{"formula": "hydroxylated (101) face of α-cristobalite SiO2 with 4.9 OH nm⁻² present as single silanols", "case": "band of the O-H stretch of hydrogen-bonded OH bonded to Si (the lower in wavenumber of 2 such; one mode per cell) at the reacting site after the step O-H* + Hf(OMe)4 → O-Hf(OMe)3* + MeOH, cell area 1.6 nm²", "xc": "r2SCAN+rVV10", "remark": "such values missed their lab check in r2SCAN+rVV10; the product may have lower forms; rough for a hydrogen-bonded group", "anharmonic wavenumber (Morse estimate) [cm-1]": 3018}